With a dielectric-dependent hybrid+SOC, we obtain for the β-(AlxIn1−x)2O3 (x = 0.75)–β-AlInxGa1−xO3 (x = 0.25) heterointerface, strained to β-AlIn0.25Ga0.75O3 (−201) (remark: this method failed a lab check: barrier for holes) a ΔEv (β-Al1.5In0.5O3 relative to β-AlIn0.25Ga0.75O3) of 0.023 eV.
Calculations on amorphous SiO2/largely crystalline HfO2 with an oxide layer whose cations are 75% Ga and 25% Al with DFT (r2SCAN) (remark: a learned potential made the glass) yield a Vt shift of 0.098 V, a change in thickness on adding the layer of 2.044 Å and a formation energy per cation from the crystalline oxide of 0.319 eV.
With DFT (r2SCAN), we obtain for Bi substituting for As or P at the In0.5Al0.5As/InP(001) interface (incorporated dose: 1.43x10^14 at/cm2) an energy to transfer the dopant from the InP interior to the interface of -0.03 eV, an energy to transfer the dopant from the In0.5Al0.5As interior to the interface of -0.10 eV, a ΔE for solute transfer (bulk InP → bulk In0.5Al0.5As) of 0.07 eV and a shift of the VBO and CBO (In0.5Al0.5As − InP) of -0.01 eV.
With r²SCAN+rVV10, we obtain for CdSnAs2(101) covered by AgAlTe2(101), lattice match 2 (remark: this method missed its lab check) a ΔEv (AgAlTe2 relative to CdSnAs2) of -0.46 eV and a ΔEc (AgAlTe2 relative to CdSnAs2) of 1.12 eV.
Calculations on the amorphous Si0.9Nb0.1O2.05–4H-SiC interface with r²SCAN with hybrid band edges (remark: a learned potential made the glass) yield a ΔEv (barrier for holes from 4H-SiC into Si0.9Nb0.1O2.05) of 3.69 eV.
Calculations on Cu3Au(111) on MoSi2(101) (molybdenum disilicide structure) with r²SCAN+rVV10 yield a work of separation of 2.95 J m-2, a work of adhesion (limited to the metal's work of cohesion) of 2.95 J m-2, a contact angle θ of 35 ° and an interfacial distance of 1.79 Å.
With r²SCAN+rVV10, we obtain for LaScO3(100) grown on single-layer WSe2 (remark: this method missed its lab check) a static relative permittivity of the film normal to the interface of 27.7.
With r²SCAN+rVV10, we obtain for tetragonal zirconia-type ZrO2(001) covered by TiN(001) (remark: this method failed a lab check: a work of adhesion's change between two substrates) a work of separation of 1.19 J m-2, a work of adhesion (limited to the metal's work of cohesion) of 1.19 J m-2 and a contact angle θ of 110 °.
With r²SCAN+rVV10 with HSE06 band edges, we obtain for Pd(111)/single-layer WSSe (Se side down) (remark: this method failed a lab check: a barrier's change between two contacts, against spectra) a ΦBn of 1.266 eV and a ΦBp of 0.664 eV.
With r²SCAN+rVV10, we obtain for SiO2(001) (P41212) grown on Nb(100) (remark: carriers leaked into the film; this method missed its lab check) an out-of-plane ε∞ of the film of 2.25.
Calculations on amorphous Sr0.6Zr0.4O1.02N0.25 on GaN with DFT (r2SCAN) (remark: a learned potential made the glass) yield a gate dielectric density of 4.502 g/cm^3 and an insulator ε∞ of 3.883.
With dielectric-dependent PBE0, we obtain for the amorphous Sc0.9Al0.1O1.5–Si interface (remark: a learned potential made the glass; this method failed its lab check) a calculated Eg (insulator) of 5.959 eV.
Calculations on HfN(100) grown on HoMg(110) with r²SCAN+rVV10 yield a work of separation of 2.37 J m-2, a smallest cross-interface atomic separation of 2.38 Å and a contact potential difference Φ(HfN) − Φ(HoMg) of -1.58 eV.
With r²SCAN+rVV10, we obtain for Tc(10-11) grown on cubic LaAlO3(110) a smallest cross-interface atomic separation of 2.02 Å and an interface dipole potential of 1.43 eV.
Calculations on Pt3Si(11-1) grown on LaGa2(0001) with r²SCAN+rVV10 yield a work of separation of 3.61 J m-2, a smallest cross-interface atomic separation of 2.69 Å and a contact potential difference Φ(Pt3Si) − Φ(LaGa2) of 1.88 eV.
Calculations on monolayer WS2 on Ta(110) with r²SCAN+rVV10 yield a work of adhesion W_adh for rigid separation of 1.647 J m-2, an interlayer distance of 2.408 Å, a contact work function of 4.923 eV and a sheet-induced vacuum level shift of -0.289 eV.
Calculations on Immm Nb3B4(011) on Fm-3m MgSe(100) with r²SCAN+rVV10 with HSE06 band edges (remark: this method failed a lab check: a barrier's change between two metals on one substrate) yield a ΦBn of -0.16 eV and a ΦBp of 2.70 eV.
Calculations on I4/m Zr5Te4(110) on Fm-3m SrSe(100) with r²SCAN+rVV10 with HSE06 band edges (remark: this method failed a lab check: a barrier's change between two metals on one substrate) yield a ΦBn of 1.01 eV and a ΦBp of 1.92 eV.
Calculations on Ti3B4(001) grown on c-BN(110) with r²SCAN+rVV10 (remark: this method failed a lab check: work of separation) yield a work of separation of 2.12 J m-2.
Calculations on Cmcm Nb2B3(010) on Pm-3m SrTiO3(110) with r²SCAN+rVV10 yield a smallest cross-interface atomic separation of 1.94 Å and an interface dipole potential of 0.01 eV.
With r²SCAN+rVV10, we obtain for Aea2 Si2CN4(100) on Fm-3m LiI(110) a work of separation of 0.51 J m-2, a smallest cross-interface atomic separation of 1.96 Å and an interface dipole potential of -0.01 eV.
With r²SCAN+rVV10, we obtain for TiO2(101) (I41/amd) grown on cubic GeTe(110) a work of separation of 0.31 J m-2, a smallest cross-interface atomic separation of 2.69 Å and an interface dipole potential of 0.34 eV.
With r²SCAN+rVV10, we obtain for AgAlS2(101) covered by AgGaS2(101) (remark: not checked against measurements) a ΔEv (AgGaS2 relative to AgAlS2) of 0.27 eV and a ΔEc (AgGaS2 relative to AgAlS2) of -0.67 eV.
With r²SCAN+rVV10, we obtain for Pm-3m Ti3InN(110) on I-42d ZnGeAs2(101) (remark: this method failed a lab check: work of separation) a work of separation of 3.23 J m-2.